Computed values

Compound	Symmetry	Method	Result
Tl3UBr2Cl6	C2/m	r²SCAN+rVV10	electron mass (along b) 7.8 m_e; electron mass (at 2° from the normal to the ab plane) 12 m_e; electron mass (at 2° from a) 30 m_e
CsSc3(SeO3)2F6	P-3m1	DFT (r2SCAN)	electron mass (in the ab plane) 1.4 m_e; electron mass (along c) 4.7 m_e
Rb3Ba2PaS6	C2/m	r²SCAN+rVV10	electron mass (along b) 43 m_e; electron mass (along a) 45 m_e
RbMgTiF6	Imma	r²SCAN+U	electron mass (along b) 3.5 m_e
TlMgCrF6	Ima2	r²SCAN+U	electron mass (along c) 0.90 m_e
SiSe	Imma	r²SCAN+rVV10	electron mass (along b) 0.13 m_e; electron mass (along a) 0.43 m_e
C11H15NO7S2V	P-1	r²SCAN+rVV10	electron mass (at 10° from b) 7.3 m_e; electron mass (at 19° from the normal to the ab plane) 11 m_e
NaClF6	C2/m	r²SCAN+rVV10	electron mass (at 19° from the normal to the ab plane) 1.4 m_e; electron mass (along b) 2.3 m_e; electron mass (at 19° from a) 41 m_e